Q: What does optB88-vdW//rev-vdW-DF2 give for the reaction TaNCl3* → TaCl3* + N* on N-terminated ε-TaN(10-11) (remark: the same calculation in rev-vdW-DF2 missed its lab check; the saddle is mainly another motion than the bond's breaking)?
A: The activation barrier from the adsorbed reactant is 1.73 eV.

Task: estimate the PBE0-D3(BJ)//ωB97X-D3(BJ) result for e + CdBr2 → Br + CdBr+ + 2e (dissociative ionization, gas phase) (remark: not checked against measurements).
Answer: thermochemical threshold energy at 0 K 11.85 eV

Q: What does rev-vdW-DF2 give for the loss of one H atom from adsorbed SiHCl2 to the Mo(321) surface, leaving SiCl2* and H* (remark: a reactant or product has no intact minimum; further bonds break past the saddle)?
A: The Si-H distance in the transition state (breaking bond) is 2.04 Å, the magnitude of the transition state's imaginary frequency (rigid slab) is 584 cm-1, the net Bader charge on the adsorbate in the transition state is -0.97 e and the zero-point correction to the forward barrier is -0.06 eV.

Task: estimate the r²SCAN+rVV10 result for the reaction N-H* + MoO2Cl2 → N-MoO2Cl* + HCl at a full inhibitor layer of acetic acid (bound by AcOH + NH2* → C2H3O2* + NH3; 4.3 per nm²), less one molecule per cell, on NH2/NH-terminated amorphous Si3N4 (4.3 NH2/nm², 4.3 NH/nm²) (simulation cell cross-section 1.16 nm²) (remark: not checked against measurements; its edge-sharing tetrahedra may be unusually reactive; one patch of a glass that a learned potential made; the slab has a lower form).
Answer: transition-state energy (relative to the separated reactants) -0.16 eV, activation barrier (from the adsorbed state) 1.16 eV, reaction energy (from the separated reactants to the adsorbed products) -0.50 eV and reaction energy (from the separated reactants to the separated products) -0.07 eV

Task: estimate the RPBE on rescaled rev-vdW-DF2 geometries result for Si_ad on the (111) face of Rh (1.8 × 10¹⁴ Si atoms/cm², lowest-energy position) (remark: the same calculation in rev-vdW-DF2 missed its lab check on pure metals).
Answer: adsorption energy (Si taken from solid Si, negative if exothermic) -1.14 eV

Q: What does LAK on r²SCAN geometries give for an O atom (bonded to 2 In and 1 Zn at 2.01 to 2.05 Å) in a-InGaZnO4 (cooling rate 270 K/ps) (quenched structure 5, no defects) (remark: such values missed their lab check; a learned potential made the glass; the sign means little, as η is near 1)?
A: The quadrupole coupling C_Q of ¹⁷O is -3.77 MHz.

Task: estimate the PW6B95-D3(BJ)//ωB97X-D3(BJ) result for the ligand-exchange pathway from SiBr4 + BH3 to SiHBr3 + BH2Br in the gas phase (remark: not checked against measurements).
Answer: activation enthalpy at 298 K (from separated reactants, singlet path) 40.4 kJ/mol

Task: estimate the PBE0-D3(BJ) result for the gas-phase reaction SiMe3(NEtMe) → SiHMe3 + MeN=CHMe.
Answer: magnitude of the transition state's imaginary frequency 634 cm-1, C-H distance in the transition state (breaking bond) 2.041 Å, Si-N distance in the transition state (breaking bond) 1.877 Å and Si-H distance in the transition state (forming bond) 1.793 Å

Q: What does r²SCAN ΔSCF on r²SCAN+rVV10 geometries give for a surface Al atom (bonded to 3 O, and to C of the adsorbate; 0.4 Å above the adsorbate-free surface's top heavy atom) beside intact adsorbed GaEt3 on bare α-Al2O3(0001) (coverage 0.73 per nm²) (remark: its lab check passed, but had no case like this; its calibration, in a metal, may not carry over; at best metastable, as a reacted form is lower)?
A: The core-level Al 2p3/2 binding energy (from the vacuum level of the adsorbate-free surface, calibrated to one measured line) is 78.37 eV.

Q: What does r²SCAN+rVV10//rev-vdW-DF2 give for loss of a C atom from CNH2* to the Ni/Si-terminated NiSi(111) surface, leaving NH2* + C* (remark: the same calculation in rev-vdW-DF2 missed its lab check)?
A: The activation barrier from the adsorbed reactant is 0.91 eV.

Q: What does PBEsol + Boltzmann transport with a constant mean free path give for Al6Re [Cmcm] (r2SCAN structure, axes b < a < c) (remark: not checked against measurements)?
A: The transverse orbital magnetoresistance Δρ/ρ (averaged over three axes, with field times mean free path at 100 T nm) is 1.3 %, the transverse orbital magnetoresistance Δρ/ρ (averaged over three axes, with field times mean free path at 1000 T nm) is 29 %, the longitudinal orbital magnetoresistance Δρ/ρ (averaged over three axes, with field times mean free path at 100 T nm) is 0.53 % and the longitudinal orbital magnetoresistance Δρ/ρ (averaged over three axes, with field times mean free path at 1000 T nm) is 13 %.

Q: What does DLPNO-CCSD(T)/CBS//B3LYP-D4 plus ωB97M-V/SMD solvation give for Si-Si bond oxidation by H2O2 in water (silicon cluster model SiH2(SiH3)-SiH3) (multistep oxidation in 1 M etchant with 3 extra explicit solvent waters) (remark: this method missed its lab check)?
A: The Gibbs energy of the reactant complex relative to the separated reactants (25 °C) is 33.9 kJ/mol, the Gibbs energy of the first transition state relative to the separated reactants (Si-O forms and 2 H transfers, 25 °C) is 127.6 kJ/mol, the Gibbs energy of the intermediate relative to the separated reactants (with the bond whole, 25 °C) is 126.4 kJ/mol, the Gibbs energy of the second transition state relative to the separated reactants (Si-O forms, Si-Si breaks, O-O breaks and H transfer, 25 °C) is 140.4 kJ/mol and the Gibbs energy of the product complex relative to the separated reactants (25 °C) is -465.5 kJ/mol.

Task: estimate the r²SCAN result for Ni on Li's site in ferroelectric LiNbO3 [R3c].
Answer: unpaired electrons (charge +3) 0.0, unpaired electrons (charge +1) 2, unpaired electrons (charge -1) 0.0 and local moment on the Ni atom (charge +1, in its PAW sphere) 1.63 μB

Q: What does r²SCAN give for Co hopping between interstitial positions in V2AlC [P63/mmc] (remark: not checked against measurements)?
A: The migration barrier (within the (001) plane) is 0.42 eV, the upper bound on the migration barrier (in all three dimensions) is 5.10 eV and the solution energy at the highest saddle (against bulk Co) is 2.75 eV.

Q: What does r²SCAN+rVV10 give for the removal of one surface atom as CO(g) on O-adsorbed diamond(100) (θ = 23.7 O/nm², clean starting surface: 2×1, symmetric dimers) (1.01 nm^2 surface supercell) (remark: not checked against measurements; a rebuilt layer, which a real surface needn't reach; an upper bound; r2SCAN+rVV10's magnetism here may be an artefact)?
A: The removal energy (at the easiest site found, with any ligands taken from the surface) is 3.03 eV.

Task: estimate the r²SCAN result for an O atom (bonded to 2 In and 1 Ga; 2.67 Å from the defect) at an O vacancy holding one H (charge -1; as H on metal; the missing O was bonded to 2 In and 2 Ga; nearest metals Ga at 2.0 Å, In at 2.2 Å, In at 2.4 Å, Ga at 2.5 Å and Ga at 3.3 Å) in amorphous In-Ga oxide (In:Ga = 3:1) (remark: such values missed their lab check; a learned potential made the glass; it may ionize in a larger cell; metals trap two of the electrons, and in HSE06 such forms are almost never as stable as charge +1; includes a lasting rearrangement of the glass).
Answer: quadrupole coupling C_Q of ¹⁷O 4.44 MHz and field-gradient asymmetry η 0.10

Task: estimate the rev-vdW-DF2 result for the Sc(C2H5)Cl2* fragmentation step giving ScCl2* + C2H5* on an Al3Sc(111) slab with an Al/Sc mixed termination (remark: this method missed its lab check; a stray imaginary mode, so a lower structure may lie near).
Answer: activation barrier from the adsorbed reactant 0.55 eV

Task: estimate the r²SCAN-D4//ωB97X-D3(BJ) result for the electron-attachment-induced cleavage of vapor-phase TaHCl into neutral TaH and the atomic chlorine anion (remark: not checked against measurements; includes a large, rough spin-orbit shift; a ground state's spin is unsure).
Answer: thermochemical threshold energy at 0 K 1.41 eV

Q: What does rev-vdW-DF2 give for Hf(NH)I4 adsorbed on the Hf/N-terminated HfN(100) surface (remark: the program warned about an electronic state)?
A: The shortest bond from adsorbate Hf to surface N is 2.34 Å, the shortest bond from adsorbate Hf to surface Hf is 3.20 Å, the shortest bond from adsorbate I to surface Hf is 2.91 Å, the shortest bond from adsorbate N to surface Hf is 2.08 Å, the longest Hf-I bond length within the adsorbate is 3.12 Å and the Hf-N bond length within the adsorbate is 1.98 Å.

Q: What does r²SCAN+rVV10 give for polar orthorhombic (Pca21) HfO2 with Be on 3.12% of the cation sites and compensating vacancies on 1.56% of the O sites ((001) film at -2% biaxial strain, one quasi-random Hf31BeO63 cell) (remark: not checked against measurements)?
A: The mean static permittivity (at fixed strain) is 19.6, the static permittivity normal to the film (at fixed strain) is 21.1, the mean optical permittivity is 4.67, the static permittivity along the long axis a (at fixed strain) is 17.2, the static permittivity along b (at fixed strain) is 20.6 and the static permittivity along the polar axis c (at fixed strain) is 21.1.

Task: estimate the DD-r²SCAN result for interstitial C in alpha-quartz SiO2 [P3221] (in its lowest form at each charge) (remark: not checked against measurements).
Answer: transition level above valence band (-1/-2) 8.82 eV, pressure coefficient of the transition level's height above the valence band (-1/-2) 1 meV/GPa and pressure coefficient of the transition level's depth below the conduction band (-1/-2) 128 meV/GPa

Task: estimate the RPBE//r²SCAN+rVV10 result for the reaction F(g) → F(surface) on initially unpassivated aluminum (110) surface with fluorine adsorbed to an areal density of 26.7 atoms/nm² (0.90 nm^2 surface supercell) (remark: r2SCAN+rVV10 missed its lab check; a rebuilt layer, which a real surface needn't reach).
Answer: mean reaction energy (from zero up to this coverage) -5.29 eV

Task: estimate the HSE06 + Boltzmann transport with a constant mean free path result for Sc2Rh5GaB2 [P4/mbm] (r2SCAN-optimized geometry) (remark: the same calculation in r2SCAN missed its lab check; so anisotropic that a polycrystal's value can lie far from the mean).
Answer: ordinary weak-field Hall coefficient at 295 K (negative if electron-like) (field along a) 13.5 ×10⁻¹⁰ m³/C, ordinary weak-field Hall coefficient at 295 K (negative if electron-like) (field along c) 10.7 ×10⁻¹⁰ m³/C and ordinary weak-field Hall coefficient at 295 K (negative if electron-like) (averaged over directions) 12.6 ×10⁻¹⁰ m³/C

Q: What does r²SCAN give for InP [F-43m] (uniaxial strain ε_zz, z ⊥ (110), ε_xx = ε_yy = ε_xy = 0)?
A: The longitudinal modulus (at small strain) is 121 GPa.